Simulation summary

1. substitutional rhenium on an nickel site in a-Ni50Zr50, mean over sites: RPBE on r2SCAN geometries (remark: the same calculation in r2SCAN missed its lab check; a learned potential made the glass; only 1 site gave a value; sites were chosen for an easy hop of the host's atom) vacancy-hop activation energy relative to Ni self-diffusion (migration barrier difference minus binding energy) 0.32 eV
2. substitutional bismuth on an nickel site in a-Ni60Nb40, mean over sites: r²SCAN (remark: this method missed its lab check; a learned potential made the glass; only 1 site gave a value; sites were chosen for an easy hop of the host's atom) vacancy-hop activation energy relative to Ni self-diffusion (migration barrier difference minus binding energy) -0.61 eV